- In3Ga2P3Sb2 in Imm2: SevenNet-0 (machine-learned potential) elastic Debye temperature θD 211.3 K
- ordered Mo2Si0.5Ge0.5 in Pmc21: r²SCAN elastic Debye temperature θD 349.5 K
- KBaSb in P-62m: AM05 elastic Debye temperature θD 174.8 K
- ordered NaNbSe1.5Te0.5 in P3m1: r²SCAN elastic Debye temperature θD 317.2 K
- KNa2P in Pmmn: PBEsol elastic Debye temperature θD 270.6 K
- ordered ZnSe0.5Te0.5 in Cm: PET-OMat-S (machine-learned potential) elastic Debye temperature θD 230.2 K
- tungsten dinitride (WN2) in R-3m: HSE06 elastic Debye temperature θD 359.8 K
- In3S4 in Cmmm: PBEsol elastic Debye temperature θD 306.3 K
- AlB4N5 in I-4: GFN1-xTB (tight binding) elastic Debye temperature θD 1387 K
- Mn5Ga2Ge in I-4m2: PET-OMat-S (machine-learned potential) (remark: not the ground state) elastic Debye temperature θD 452.5 K
- Li3NpO4 in Fmmm: PBEsol elastic Debye temperature θD 445.3 K
- In2BSbAs2 in Imm2: SevenNet-l3i5 (machine-learned potential) elastic Debye temperature θD 184.7 K
- Ca2Ag2STeF2 in P4mm: r²SCAN+rVV10 elastic Debye temperature θD 301.2 K
- La2Zn2Cu in C2/m: r²SCAN elastic Debye temperature θD 183.9 K
- NaAlS2 in P-3m1: PBEsol+D3(BJ) elastic Debye temperature θD 521.0 K
- Li4Zn3 in R-3m, started as C2/m: PET-OMAD-S (machine-learned potential) elastic Debye temperature θD 330.1 K
- TaWNiAl5 in Pmm2: r²SCAN elastic Debye temperature θD 476.1 K
- Ga3Al3N5P in Pmm2: SevenNet-0 (machine-learned potential) elastic Debye temperature θD 569.6 K
- Pd3Ag2Pb in Cmmm: PBEsol elastic Debye temperature θD 250.7 K
- Ga2B3As3Sb2 in Imm2: PET-OMat-S (machine-learned potential) elastic Debye temperature θD 309.2 K
- Ga2PN in Pmc21: PET-OMAD-S+D3(BJ) (machine-learned potential) elastic Debye temperature θD 487.9 K
- Ti2CoIrGe2 in Pmc21: r²SCAN elastic Debye temperature θD 411.5 K
- MnNiSn in F-43m: r²SCAN elastic Debye temperature θD 317.1 K
- platinum digermanide (PtGe2) in Pnnm: PBEsol elastic Debye temperature θD 297.3 K